{"compound": "tetragonal SnAl₂S₄", "space_group": "I4", "method": "r2SCAN+rVV10", "change of the mean refractive index with pressure [10⁻³ per GPa]": 63.45, "largest stress-optic coefficient [per TPa]": 22.33, "largest acousto-optic figure of merit for longitudinal sound [10⁻¹⁵ s³/kg]": 89.2}
{"compound": "double perovskite ScNaCs₂Cl₆", "space_group": "Fm3̄m", "method": "r2SCAN+rVV10", "change of the mean refractive index with pressure [10⁻³ per GPa]": 19.96, "largest stress-optic coefficient [per TPa]": 5, "largest acousto-optic figure of merit for longitudinal sound [10⁻¹⁵ s³/kg]": 9.03, "largest Brillouin figure n⁷p²/ρv [10⁻⁹ m² s/kg]": 148.9}
{"compound": "monoclinic RbHS", "space_group": "P2₁/m", "method": "r2SCAN+rVV10", "change of the mean refractive index with pressure [10⁻³ per GPa]": 31.20, "largest acousto-optic figure of merit for longitudinal sound [10⁻¹⁵ s³/kg]": 24.81, "largest Brillouin figure n⁷p²/ρv [10⁻⁹ m² s/kg]": 251.3}
{"compound": "hexagonal Hg₃AsS₄Cl", "space_group": "P6₃mc", "method": "r2SCAN meta-GGA", "change of the mean refractive index with pressure [10⁻³ per GPa]": 71.86, "largest stress-optic coefficient [per TPa]": 30.93, "largest acousto-optic figure of merit for longitudinal sound [10⁻¹⁵ s³/kg]": 480.16, "largest Brillouin figure n⁷p²/ρv [10⁻⁹ m² s/kg]": 2277.8}
{"compound": "tetragonal La₂BaSe₄", "space_group": "I4̄2d", "method": "r2SCAN+rVV10", "change of the mean refractive index with pressure [10⁻³ per GPa]": 15.72, "largest stress-optic coefficient [per TPa]": 13.21, "largest acousto-optic figure of merit for longitudinal sound [10⁻¹⁵ s³/kg]": 22.45, "largest Brillouin figure n⁷p²/ρv [10⁻⁹ m² s/kg]": 544}
{"compound": "cubic Ga₂SiF₆", "space_group": "Fm3̄m", "method": "r2SCAN+rVV10", "change of the mean refractive index with pressure [10⁻³ per GPa]": 20.71, "largest stress-optic coefficient [per TPa]": 14.74, "largest acousto-optic figure of merit for longitudinal sound [10⁻¹⁵ s³/kg]": 17.83, "largest Brillouin figure n⁷p²/ρv [10⁻⁹ m² s/kg]": 204}
{"compound": "K2PdBr6", "space_group": "I4/m", "method": "r2SCAN+rVV10", "change of the mean refractive index with pressure [10⁻³ per GPa]": 123.32, "largest stress-optic coefficient [per TPa]": 215, "largest acousto-optic figure of merit for longitudinal sound [10⁻¹⁵ s³/kg]": 1129.3, "largest Brillouin figure n⁷p²/ρv [10⁻⁹ m² s/kg]": 10794.2}
{"compound": "β-TeO₂", "method": "r2SCAN+rVV10", "change of the mean refractive index with pressure [10⁻³ per GPa]": 40.78, "largest stress-optic coefficient [per TPa]": 46.77, "largest acousto-optic figure of merit for longitudinal sound [10⁻¹⁵ s³/kg]": 104.8, "largest Brillouin figure n⁷p²/ρv [10⁻⁹ m² s/kg]": 1714.8}
{"compound": "tetragonal KIBr₂Cl₂", "space_group": "I4cm", "method": "r2SCAN+rVV10", "change of the mean refractive index with pressure [10⁻³ per GPa]": 70.70, "largest stress-optic coefficient [per TPa]": 92.95, "largest acousto-optic figure of merit for longitudinal sound [10⁻¹⁵ s³/kg]": 555.15, "largest Brillouin figure n⁷p²/ρv [10⁻⁹ m² s/kg]": 2157}
{"compound": "cubic Rb₂SiH₆", "space_group": "Fm3̄m", "method": "r2SCAN+rVV10", "change of the mean refractive index with pressure [10⁻³ per GPa]": 21.55, "largest stress-optic coefficient [per TPa]": 7.32, "largest acousto-optic figure of merit for longitudinal sound [10⁻¹⁵ s³/kg]": 8.10, "largest Brillouin figure n⁷p²/ρv [10⁻⁹ m² s/kg]": 176.1}
{"compound": "orthorhombic InCsSBr₂", "space_group": "Cmce", "method": "r2SCAN+rVV10", "change of the mean refractive index with pressure [10⁻³ per GPa]": 56.35, "largest acousto-optic figure of merit for longitudinal sound [10⁻¹⁵ s³/kg]": 105.2, "largest Brillouin figure n⁷p²/ρv [10⁻⁹ m² s/kg]": 651}
{"compound": "monoclinic LiSH", "space_group": "Cc", "method": "r2SCAN+rVV10", "change of the mean refractive index with pressure [10⁻³ per GPa]": 22.66, "largest stress-optic coefficient [per TPa]": 29.2, "largest acousto-optic figure of merit for longitudinal sound [10⁻¹⁵ s³/kg]": 16.84, "largest Brillouin figure n⁷p²/ρv [10⁻⁹ m² s/kg]": 598}
{"compound": "orthorhombic AgRbS", "space_group": "Cmcm", "method": "r2SCAN+rVV10", "change of the mean refractive index with pressure [10⁻³ per GPa]": 36.16, "largest stress-optic coefficient [per TPa]": 35.6, "largest acousto-optic figure of merit for longitudinal sound [10⁻¹⁵ s³/kg]": 42.87, "largest Brillouin figure n⁷p²/ρv [10⁻⁹ m² s/kg]": 632.5}
{"compound": "tetragonal CuNa₂CsO₂", "space_group": "I4/mmm", "method": "r2SCAN+rVV10", "change of the mean refractive index with pressure [10⁻³ per GPa]": 10.15, "largest acousto-optic figure of merit for longitudinal sound [10⁻¹⁵ s³/kg]": 13.71, "largest Brillouin figure n⁷p²/ρv [10⁻⁹ m² s/kg]": 266.6}
{"compound": "orthorhombic Cs₂S₂", "space_group": "Immm", "method": "r2SCAN+rVV10", "change of the mean refractive index with pressure [10⁻³ per GPa]": 43.71, "largest acousto-optic figure of merit for longitudinal sound [10⁻¹⁵ s³/kg]": 88.77, "largest Brillouin figure n⁷p²/ρv [10⁻⁹ m² s/kg]": 753.3}
{"compound": "hexagonal Ba₂AsCl", "space_group": "P6₃/mmc", "method": "r2SCAN+rVV10", "change of the mean refractive index with pressure [10⁻³ per GPa]": 34.77, "largest stress-optic coefficient [per TPa]": 22.11, "largest acousto-optic figure of merit for longitudinal sound [10⁻¹⁵ s³/kg]": 33.45, "largest Brillouin figure n⁷p²/ρv [10⁻⁹ m² s/kg]": 1373}
{"compound": "orthorhombic NaHSe", "space_group": "Pmn2₁", "method": "r2SCAN meta-GGA", "change of the mean refractive index with pressure [10⁻³ per GPa]": 28.67, "largest stress-optic coefficient [per TPa]": 47.79, "largest acousto-optic figure of merit for longitudinal sound [10⁻¹⁵ s³/kg]": 96}
{"compound": "LiAgI2", "space_group": "I-42d", "method": "r2SCAN meta-GGA", "change of the mean refractive index with pressure [10⁻³ per GPa]": 28.81, "largest stress-optic coefficient [per TPa]": 67.46, "largest acousto-optic figure of merit for longitudinal sound [10⁻¹⁵ s³/kg]": 41.24, "largest Brillouin figure n⁷p²/ρv [10⁻⁹ m² s/kg]": 428.2}
{"compound": "trigonal ZnBaO₂", "space_group": "P3₁21", "method": "r2SCAN+rVV10", "change of the mean refractive index with pressure [10⁻³ per GPa]": 1.51, "largest stress-optic coefficient [per TPa]": 10, "largest acousto-optic figure of merit for longitudinal sound [10⁻¹⁵ s³/kg]": 1.04, "largest Brillouin figure n⁷p²/ρv [10⁻⁹ m² s/kg]": 50.3}
{"compound": "monoclinic Rb₂CO₃", "space_group": "P2₁/c", "method": "r2SCAN+rVV10", "change of the mean refractive index with pressure [10⁻³ per GPa]": 14.68, "largest stress-optic coefficient [per TPa]": 13.5, "largest acousto-optic figure of merit for longitudinal sound [10⁻¹⁵ s³/kg]": 9.06, "largest Brillouin figure n⁷p²/ρv [10⁻⁹ m² s/kg]": 164.3}
{"compound": "monoclinic CsHBr₂", "space_group": "C2/m", "method": "r2SCAN meta-GGA", "change of the mean refractive index with pressure [10⁻³ per GPa]": 81.85, "largest stress-optic coefficient [per TPa]": 77.93, "largest acousto-optic figure of merit for longitudinal sound [10⁻¹⁵ s³/kg]": 143.6}
{"compound": "monoclinic Pb₅SiO₁₂P₂", "space_group": "P2₁/m", "method": "r2SCAN+rVV10", "change of the mean refractive index with pressure [10⁻³ per GPa]": 12.02, "largest stress-optic coefficient [per TPa]": 7.5, "largest acousto-optic figure of merit for longitudinal sound [10⁻¹⁵ s³/kg]": 11.72, "largest Brillouin figure n⁷p²/ρv [10⁻⁹ m² s/kg]": 215}
{"compound": "cubic Zn₄TeI₆", "space_group": "F4̄3m", "method": "r2SCAN meta-GGA", "change of the mean refractive index with pressure [10⁻³ per GPa]": 33.57, "largest stress-optic coefficient [per TPa]": 32.87, "largest acousto-optic figure of merit for longitudinal sound [10⁻¹⁵ s³/kg]": 34.23, "largest Brillouin figure n⁷p²/ρv [10⁻⁹ m² s/kg]": 433.9}
{"compound": "tetragonal ZnCaF₄", "space_group": "I4₁/a", "method": "r2SCAN meta-GGA", "change of the mean refractive index with pressure [10⁻³ per GPa]": 2.94, "largest acousto-optic figure of merit for longitudinal sound [10⁻¹⁵ s³/kg]": 0.88, "largest Brillouin figure n⁷p²/ρv [10⁻⁹ m² s/kg]": 33.3}